Simulation summary

[r2SCAN+rVV10] Co₃Ta₂Te₁₀ (C2/m, no. 12), (001) surface, spin-unpolarized: work function = 4.7 eV
[DFT-r2SCAN] Sr3Pt2Cu (Pnma), (102) surface: work function = 2.7 eV
[DFT-r2SCAN] Co₃Ni₂Pd (C2/m, no. 12), (131) surface: work function = 4.8 eV
[DFT-r2SCAN] hexagonal dinickel silicide, (10-13) surface, spin-unpolarized: work function = 4.8 eV [measured: Ni2Si (Pnma): work function 4.94 eV]
[DFT-r2SCAN] hexagonal MnFeP, (10-10) surface: work function = 4.2 eV
[DFT-r2SCAN] ThAl₃ (P6₃/mmc, no. 194), (10-10) surface: work function = 3.1 eV
[DFT-r2SCAN] BaZr₅P₆ (P-3m1, no. 164), (10-12) surface: work function = 4.0 eV
[DFT-r2SCAN] Zr3ON (R-3), (0001) surface: work function = 4.2 eV